Simulation summary

formula	case	method	remark	log10 of the net rate per site in s⁻¹ at 150 °C, ignoring competing reactions	log10 of the net rate per site in s⁻¹ at 250 °C, ignoring competing reactions	log10 of the net rate per site in s⁻¹ at 350 °C, ignoring competing reactions
bare (111) face of copper	reaction HfCl4 → HfCl3* + Cl* at a full inhibitor layer of butylphosphonic acid (bound by BuPO3H2 → PC4H10O3* + ½ H2; 5.4 per nm²), less one molecule per cell,, 1.48 nm² cell, gas at 10 Pa	transition-state theory on optB88-vdW//r2SCAN+rVV10	not checked against measurements; from a constrained structure, not a true saddle; the inhibitors move aside, over an unknown barrier; the reference layer relaxed to a lower form; the top may be a constrained point on the way into the layer; with estimated vibrations	-6.2	-5.1	-4.4